When an F atom (bonded to Ru of the surface; one of 2 alike) of reacted XeF2 (split into Xe (on Ru) and 2 × F (on Ru)) on (2×2)-O/Ru(0001) (0.25 ML, hcp hollow) (adsorbed at an areal density of 0.99/nm²) is calculated with r2SCAN ΔSCF on r2SCAN+rVV10 geometries (remark: its lab check passed, but had no case like this; other products may be lower), the BE(F 1s) relative to the Fermi edge with single-line experimental calibration is 682.00 eV.